First-principles data

crystal	space group	method	remark	mixing enthalpy with respect to Pm3̄n Ta₃Ni and Pm3̄n V₃Ni [meV atom⁻¹]
Ta₅VNi₂	P4̄m2	HSE06	doubtful: it includes the strain energy of another functional's geometry	23.40